Calculated properties

hcp technetium was studied in WC, where its N(E) within ~0.2 eV of EF equals 0.973 states/eV per atom, its mean Fermi velocity ⟨vF⟩ equals 5.181 10⁵ m/s, its isotropically averaged Drude plasma energy equals 8.331 eV, its Drude ħω_p (ab-plane component) equals 7.736 eV, its Drude plasma frequency for light polarized along c equals 9.410 eV and its bulk resistivity × MFP, directional mean equals 4.784 10⁻¹⁶ Ω m².
L12 Pt3Sc was studied in DFT (PBEsol), where its N(E) within ~0.2 eV of EF equals 0.658 states/eV per atom, its mean Fermi velocity ⟨vF⟩ equals 3.988 10⁵ m/s, its isotropically averaged Drude plasma energy equals 4.869 eV and its bulk resistivity × MFP, directional mean equals 10.28 10⁻¹⁶ Ω m².
delta-AuSn (space group P63/mmc) (+3% biaxial strain in the (11-20) plane, other dimensions held) was studied in DFT (PBE), where its N(E) within ~0.2 eV of EF equals 0.357 states/eV per atom, its mean Fermi velocity ⟨vF⟩ equals 10.90 10⁵ m/s, its total energy per atom referenced to zero strain equals 18.93 meV/atom and its average in-plane stress (σxx + σyy)/2 (tensile > 0) equals 4.019 GPa.
Within rVV10, B11 ZrAg (space group P4/nmm) (+2.4% uniaxial strain along [110]) is found to have a N(E) within ~0.2 eV of EF of 0.597 states/eV per atom, a mean Fermi velocity ⟨vF⟩ of 4.441 10⁵ m/s, a total energy per atom referenced to zero strain of 4.640 meV/atom and a stress along the uniaxial loading direction (positive for tension) of 2.966 GPa.
Within AM05, tetragonal AgAl3 intermetallic (space group #139) is found to have a N(E) within ~0.2 eV of EF of 0.336 states/eV per atom and a mean Fermi velocity ⟨vF⟩ of 13.25 10⁵ m/s.
Within DFT (r2SCAN), hexagonal Nb3VN4 (niobium vanadium nitride) (space group #187) is found to have a N(E) within ~0.2 eV of EF of 0.233 states/eV per atom.
Within r2SCAN+rVV10, tetragonal ordered Ta0.5Nb0.5Ru (space group #123) is found to have a N(E) within ~0.2 eV of EF of 0.818 states/eV per atom and a mean Fermi velocity ⟨vF⟩ of 4.083 10⁵ m/s.
Within DFT (PBE), rock-salt niobium carbide (+1.2% uniaxial deformation along [110]) is found to have a N(E) within ~0.2 eV of EF of 0.367 states/eV per atom, a mean Fermi velocity ⟨vF⟩ of 7.991 10⁵ m/s, an isotropically averaged Drude plasma energy of 7.508 eV and a bulk resistivity × MFP, directional mean of 7.115 10⁻¹⁶ Ω m².
tetragonal TaCo2Ag intermetallic (space group #123) was studied in DFT (PBE) (remark: doubtful), where its N(E) within ~0.2 eV of EF equals 0.156 states/eV per atom.
trigonal Ga2Cu intermetallic (space group #164) (at the lattice parameters of Al2Cu) was studied in WC, where its N(E) within ~0.2 eV of EF equals 0.282 states/eV per atom and its mean Fermi velocity ⟨vF⟩ equals 10.53 10⁵ m/s.
B2 CoGa (space group Pm-3m) (on the lattice of CoAl) was studied in DFT (LDA), where its N(E) within ~0.2 eV of EF equals 0.572 states/eV per atom, its mean Fermi velocity ⟨vF⟩ equals 2.906 10⁵ m/s and its largest atomic spin magnetic moment equals 0.000 Bohr magnetons.
tetragonal ZrAgCuAl intermetallic (space group #99) was studied in DFT (r2SCAN), where its N(E) within ~0.2 eV of EF equals 0.592 states/eV per atom and its mean Fermi velocity ⟨vF⟩ equals 4.742 10⁵ m/s.
AlAg (space group P4/nmm) was studied in DFT (PBEsol), where its N(E) within ~0.2 eV of EF equals 0.385 states/eV per atom and its mean Fermi velocity ⟨vF⟩ equals 8.859 10⁵ m/s.
Within DFT (PBE), rock-salt lanthanum monoselenide (+1% (001) biaxial strain) is found to have a N(E) within ~0.2 eV of EF of 0.629 states/eV per atom, a mean Fermi velocity ⟨vF⟩ of 6.608 10⁵ m/s, a total energy per atom referenced to zero strain of 3.118 meV/atom and an average in-plane stress (σxx + σyy)/2 (tensile > 0) of 1.724 GPa.
Within optB88-vdW, hexagonal LaCu2 intermetallic (space group #191) (at a pressure of 7.5 GPa) is found to have a N(E) within ~0.2 eV of EF of 0.599 states/eV per atom and a mean Fermi velocity ⟨vF⟩ of 5.415 10⁵ m/s.
Within DFT (r2SCAN), C15 ZrMo2 (space group Fd-3m) is found to have a N(E) within ~0.2 eV of EF of 0.498 states/eV per atom.
Within LDA+SOC, tetragonal ordered Ta0.75Nb0.25C (space group #123) is found to have a N(E) within ~0.2 eV of EF of 0.312 states/eV per atom.
Within DFT (PBE), hexagonal PtTe (platinum telluride) (space group #194) (remark: doubtful) is found to have a N(E) within ~0.2 eV of EF of 0.596 states/eV per atom and a mean Fermi velocity ⟨vF⟩ of 5.822 10⁵ m/s.
B2 AlIr (space group #221) (-1% (001) biaxial strain) was studied in optB86b-vdW, where its N(E) within ~0.2 eV of EF equals 0.291 states/eV per atom, its isotropically averaged Drude plasma energy equals 4.440 eV, its Drude ħω_p (ab-plane component) equals 4.249 eV, its Drude plasma frequency for light polarized along c equals 4.798 eV, its bulk resistivity × MFP, directional mean equals 19.13 10⁻¹⁶ Ω m² and its resistivity–mean free path product in the basal plane equals 25.23 10⁻¹⁶ Ω m².
Within DFT (PBEsol), Mo2AsB (space group P-6m2) is found to have a N(E) within ~0.2 eV of EF of 0.378 states/eV per atom, a mean Fermi velocity ⟨vF⟩ of 4.347 10⁵ m/s, a G_Hill of 138.4 GPa, a Hill-averaged Young's modulus of 348.3 GPa, a c11 of 349.9 GPa and a c12 of 144.1 GPa.
cubic Mo3Al intermetallic (space group #221) (at the lattice parameters of Mo3Ni) was studied in DFT (LDA), where its N(E) within ~0.2 eV of EF equals 0.750 states/eV per atom and its mean Fermi velocity ⟨vF⟩ equals 4.667 10⁵ m/s.
Within RPBE, CrB-type NbB (space group Cmcm) is found to have a N(E) within ~0.2 eV of EF of 0.248 states/eV per atom and a mean Fermi velocity ⟨vF⟩ of 5.500 10⁵ m/s.
Within DFT (PBEsol), hexagonal Ru3Ir intermetallic (space group #187) is found to have a N(E) within ~0.2 eV of EF of 0.748 states/eV per atom, a mean Fermi velocity ⟨vF⟩ of 6.186 10⁵ m/s, an isotropically averaged Drude plasma energy of 8.006 eV, a Drude ħω_p (ab-plane component) of 8.343 eV, a Drude plasma frequency for light polarized along c of 7.286 eV and a bulk resistivity × MFP, directional mean of 5.224 10⁻¹⁶ Ω m².
Within DFT (r2SCAN), tetragonal NbRuPtCu intermetallic (space group #99) (at the lattice parameters of NbRuPtAl) is found to have a N(E) within ~0.2 eV of EF of 0.693 states/eV per atom and a mean Fermi velocity ⟨vF⟩ of 4.342 10⁵ m/s.